Simulation summary

Task: estimate the PBEsol on r2SCAN+rVV10 geometries result for a free-standing (101) film of 6 cation layers cut from tetragonal (P42/nmc) ZrO2 (indexed on a 3.6 × 3.6 × 5.2 Å cell, bare, doped with 1 Nb for Zr and 1 N for O per 45 Å² cell, dopants in the second cation layer) (remark: the same calculation in r2SCAN+rVV10 missed its lab check).
Answer: E_seg (vs. film center, < 0 favorable) -0.155 eV per Nb